Y-doped polar orthorhombic ZrO2 (Pca2₁) with Y on 6.25% of cation sites and charge-compensating vacancies on 1.56% of O sites, ε = +1% (biaxial), (111) film, Zr30Y2O63 SQS supercell, uniform P reversal along the tetragonal-mediated path / r²SCAN+rVV10 (remark: not checked against measurements) / polarization reversal barrier 27.9 meV per formula unit / energy offset of the reversed-polarization state from the starting state, without dopant migration 12.8 meV per formula unit / spontaneous polarization Ps (half the switched charge along c) 45.5 μC cm⁻² / Ps along the film normal 26.2 μC cm⁻²
Y-substituted wurtzite Al0.67Sc0.33N (8.33% cation-site substitution), biaxially strained (-2%) (0001) film, single Al28Sc16Y4N48 SQS, coherent polarization reversal through the layered hexagonal phase / PBEsol (remark: not checked against measurements) / polarization reversal barrier 288.0 meV per formula unit / energy offset of the reversed-polarization state from the starting state, without dopant migration 5.5 meV per formula unit
titanium-doped HfO2 in the polar Pca2_1 phase, Ti on 6.25% of cation sites, (001) film biaxially strained by -2%, one Hf30Ti2O64 SQS, P reversal in 32 f.u., lowest path found, path unconstrained / PBEsol (remark: not checked against measurements; the path passes a structure below both polar states) / polarization reversal barrier 29.0 meV per formula unit
wz-GaN with Zr and compensating vacancies on 12.5% and 4.17% of the cation lattice sites, respectively, zero stress, single Ga40Zr6N48 SQS, lowest-energy unconstrained switching path found, 48 f.u. reversed / r²SCAN+rVV10 (remark: not checked against measurements) / polarization reversal barrier 86.9 meV per formula unit